DFT results

With HSE06 hybrid DFT, we obtain for orthorhombic perovskite YGaO3 a calculated smallest valence-to-conduction band separation at the same k-point of 5.82 eV and a calculated Eg (with SOC) of 5.81 eV. Calculations on monoclinic Tl2TiO5 (C2/m, No. 12) with r2SCAN meta-GGA yield a stabilisation energy of the self-trapped hole relative to the delocalised hole of 0.38 eV and a self-trapped hole level depth of 1.02 eV. Calculations on a neutral La vacancy in La3Ag4Sn4 (Immm) (La-rich) with r2SCAN meta-GGA yield a defect formation enthalpy ΔHf of 4.0 eV. Calculations on monoclinic Nb3O7 (C2/m, No. 12) with r2SCAN meta-GGA yield a theoretical density of 4.65 g cm⁻³, an energy above the lowest-energy combination of other phases of 2 meV per atom, a cohesive energy of 6.78 eV atom⁻¹ and a N(EF) of 0.21 per eV per atom. Calculations on orthorhombic K2C2O4 (Pbam, No. 55) with derived from HSE06, and from the study of self-trapping (r2SCAN+rVV10, with the carrier's self-interaction removed), with any spin-orbit correction yield a calculated Eg (incl. any SOC shift) − STH level depth of 1.25 eV. Calculations on tetragonal Ba2Gd2O5(102) surface (P4mm, No. 99) with r2SCAN+rVV10 yield an E_surf of 0.8 J/m². With r2SCAN meta-GGA, we obtain for CuAl2-type FeSn2 an E_form of 0.1 eV atom⁻¹. With r2SCAN meta-GGA, we obtain for monoclinic Ti4V2Ga2Ge4C3 (C2, No. 5) a magnetic moment per atom of 0.0 μB per atom.